First-principles data

α-Ge, Li interstitial defect complexed with In at a substitutional site (Li_i–In_Ge), at the experimental lattice parameters, charge state 0, C_3v symmetry by HSE -> average distance between the defect Li and its 3 neighbouring Ge atoms in a supercell of 64 lattice sites sampled at a single k-point 2.555 Å